Simulation summary

| formula | space group | case | theory | result |
|---|---|---|---|---|
| hexagonal Os | P63/mmc | +1.5% biaxial strain parallel to (0001) | DFT-r2SCAN | electronic DOS in a window of about ±0.2 eV centered on the Fermi energy 0.563 states/eV per atom; mean Fermi speed 8.036 10⁵ m/s; elastic strain energy 16.75 meV per atom; average of the two in-plane principal stresses (tension taken as positive) 12.21 GPa |
| tetragonal NbO6Sr2Ti | P4/mmm | - | PW91 | electronic DOS in a window of about ±0.2 eV centered on the Fermi energy 0.204 states/eV per atom |
| monoclinic Ge2MoSi4W2 | Cm | - | DFT-PBEsol | electronic DOS in a window of about ±0.2 eV centered on the Fermi energy 0.126 states/eV per atom |
| orthorhombic CCo2 | Pnnm | - | DFT-r2SCAN | electronic DOS in a window of about ±0.2 eV centered on the Fermi energy 0.892 states/eV per atom |